DFT results

r2SCAN+rVV10 run on rhombohedral La₂H₄Br (R3̄m) finished: magnetization M = 0.00 Bohr magnetons per atom
r2SCAN+rVV10 run on F-43m CdSe(110) on R-3c LaAlO3(11-20) finished: W_sep = 0.744 J/m^2, shortest nearest-neighbor distance across the interface = 2.22 Å, potential step due to the interface dipole = 0.461 eV